Cu2GeO6Sn3 (#8); r2SCAN; energy of formation -1.2 eV/atom
α-CTa2 (#164), (10-10) in-plane biaxial strain of -4.5%, no out-of-plane cell relaxation; SCAN; density of states within about 0.2 eV of the Fermi level 0.222 states/eV per atom
Cl6CsHgTl (#149), uniaxial strain ε = +3% along [11-20]; HSEsol; calculated band gap 3.2 eV
RbCuScF6 (P312); r2SCAN; density 3.321 g/cm³; mean distance to the nearest neighbour 2.117 Å; lattice constant a 5.435 Å; lattice constant c 6.020 Å; mean distance from the Sc site to its 6 nearest neighbours 2.031 Å
Au (#63); SCAN; density of states within about 0.2 eV of the Fermi level 0.283 states/eV per atom; mean Fermi velocity 13.26 10⁵ m/s
AuC2GeMo4 (#187); LDA; density of states within about 0.2 eV of the Fermi level 0.561 states/eV per atom
Hf4STe (#187), P-6m2-type order, 50% pairs of dissimilar atoms; r2SCAN; density of states within about 0.4 eV of the Fermi level 0.414 states/eV per atom; energy relative to the P-6m2 order with 0% unlike pairs 43.10 meV/atom
CaF6NaY (#143); HSE06; calculated band gap 9.8 eV